TaHfC$_{2}$ (R$\bar{3}$m) by r²SCAN, for its lowest face => surface energy γ 1.75 J m-2, work function Φ 3.46 eV
Nb$_{4}$SeS (P4mm) by r²SCAN, for its lowest face => surface energy γ 0.09 J m-2, work function Φ 4.07 eV
Zr$_{21}$Rb$_{2}$O$_{6}$N$_{18}$ (P$\bar{6}$2m) by r²SCAN, for its lowest face => surface energy γ 0.14 J m-2, work function Φ 2.31 eV
Sc$_{10}$C$_{5}$Sb$_{4}$HF (P3m1) by r²SCAN, for its lowest face => surface energy γ 0.30 J m-2, work function Φ 3.66 eV
Ni$_{2}$FeTe (Amm2) by r²SCAN, for its lowest face => surface energy γ 0.14 J m-2, work function Φ 4.44 eV
Ga$_{9}$Ba$_{11}$C$_{60}$ (Amm2) by r²SCAN+rVV10, for its lowest face => surface energy γ 0.24 J m-2, work function Φ 1.95 eV
InW$_{8}$V (I4/mmm) by r²SCAN, for its lowest face => surface energy γ 0.53 J m-2, work function Φ 3.59 eV
spinel Ti$_{2}$LiO$_{4}$ (Fd$\bar{3}$m) by r²SCAN, for its lowest face => surface energy γ 1.12 J m-2, work function Φ 2.58 eV